LaY₂Ag₃ in P3̄m1, #164
functional: DFT-r2SCAN
crystallographic density Dx: 7.03 g/cm3
signed distance to the hull of all other phases (positive above): 17 meV per atom
cohesive energy: 3.75 eV per atom
density of states at the Fermi energy: 0.66 per eV per atom